Calculated properties

WBr5 + HI → WBr4I + HBr TS (protolysis, gas phase), doublet reaction channel by ωB97X-D3(BJ) → W···Br separation in the bond undergoing cleavage 2.65 Å, Mayer bond order (MBO) of the W–Br bond being broken 0.66, H···I separation in the bond undergoing cleavage 1.84 Å, Mayer bond order (MBO) of the H–I bond being broken 0.54, length of the developing tungsten–iodine bond 2.84 Å, Mayer bond order (MBO) of the W–I bond being formed 0.66
the transition state of the gas-phase protolysis W(OH)2Br3 + H2O → W(OH)3Br2 + HBr, doublet path by ωB97X-D3(BJ) → W···Br separation in the bond undergoing cleavage 2.80 Å, Mayer bond order (MBO) of the W–Br bond being broken 0.41, H···O separation in the bond undergoing cleavage 1.43 Å, Mayer bond order (MBO) of the H–O bond being broken 0.20, length of the developing tungsten–oxygen bond 1.98 Å, Mayer bond order (MBO) of the W–O bond being formed 0.85
W(OH)Br4 + H2O → W(OH)2Br3 + HBr (gas-phase protonolysis) by ωB97X-D3(BJ) → distance between the W and Br atoms of the reacting bond in the first reactant 2.43 Å, Mayer bond index for the W-Br bond that reacts in the first reactant 1.10, net charge on the W atom in reactant 1 by Hirshfeld partitioning 0.50 e, second reactant's reacting H–O bond length 0.96 Å, Mayer bond order of the reacting H-O bond in the second reactant 1.00
the reactant complex of the gas-phase ligand exchange WBr5 + SiH3N(CH3)2 → W(N(CH3)2)Br4 + SiH3Br, doublet by ωB97X-D3(BJ) → W–Br separation for the bond that undergoes scission in the reaction 2.44 Å, Mayer bond order of the W–Br bond broken in the reaction 1.08, Si–N separation for the bond that undergoes scission in the reaction 1.81 Å, Mayer bond order of the Si–N bond broken in the reaction 0.86, W-N bond distance (bond that forms during the reaction) 2.36 Å, W-N Mayer bond order (bond formed by the reaction) 0.39